Simulation summary

[r2SCAN meta-GGA] CaHN (I4mm, #107): static ε_r = 14.0